Calculated properties

LaYAgCu, (110) slab, about 8 Å thick; HSE12s; density of states within about 0.2 eV of the Fermi level: 0.717 states/eV per atom
Ba2Al [I4/mmm], Zn substituting for Al, 1 in 9; r2SCAN+SOC; density of states within about 0.4 eV of the Fermi level: 0.839 states/eV per atom
Al2NP [R3m]; HSE06; computed band gap: 0.3 eV
TiNbV [P4/nmm], neutral O interstitial (O_i), 24-atom cell, from the pure elements; r²SCAN; formation energy: -3.4 eV
La2Rh3Ge [R-3m], neutral Rh-on-Ge antisite defect (RhGe), 24-atom cell, from the pure elements; PBEsol; formation energy: 1.1 eV
CaLa4Zn5(110) slab [P4/mmm], 7.8 Å film; vdW-DF2 (remark: doubtful: it includes the strain energy of another functional's geometry); surface energy: 0.7 J/m²
Ba2RaAl3Si3H3 [R3]; HLE17; mean electron effective mass: 0.47 electron masses
Tl2Pd3Se4 [Fmmm], (001) surface, 12.0 Å film; PBEsol; ionization potential: 4.6 eV